{"formula": "Li5Cr2V3O10", "sg": "P-1", "xc": "r2SCAN+U", "electron DOS effective mass [mₑ]": 19, "effective density of states in the conduction band at room temperature [per cm³]": 2e+21, "CB1–CB2 separation within the CBM spin channel [eV]": 0.27, "effective hole mass [mₑ]": 12, "hole DOS effective mass [mₑ]": 12, "N_V (300 K) [per cm³]": 1e+21}